Crystal; Space group; Case; Theory; Third-order anharmonic force in classically sampled thermal configurations as a percent of the harmonic force; Percentage of the inverse lifetime of heat-carrying phonons due to four-phonon collisions; Percentage of lattice thermal conductivity from wave-like tunnelling
Cd1 Mg1 Se2; Cm; T/K = 300; r2SCAN+rVV10; 23; 19; 2
CaGeS2; Pmc21; at 300 K; r²SCAN; 20; 9; 8
Bi2 S1 Te2; R3m; T/K = 300; r2SCAN+rVV10; 21; 10; 9
Hf1 O5 Y2; Cmcm; T/K = 300; r²SCAN; 14; 5; 3